{"compound": "dried amorphous SiO2, with strained, exposed Si and 1.4 free OH per nm²", "system": "C atom (in C3H5O2; bonded to 2 O and C) of reacted EtCOOH (split into C3H5O2 (on Si) and H (on O)), coverage 0.69 per nm²", "method": "r2SCAN on r2SCAN+rVV10 geometries", "remark": "one small patch, and a learned potential made the glass; the surface is metastable, as it has a lower form; other products may be lower", "ground-state Bader charge of C [e]": 1.56}